Computed values

Na4ThSe4 (C2/m) by HSE06 => calculated min. direct gap 2.92 eV, calculated Eg^SOC 2.87 eV, calculated direct band gap with SOC 2.87 eV
C26H30N2NiO4P2S4 (P-1) by HSE06 => calculated min. direct gap 3.45 eV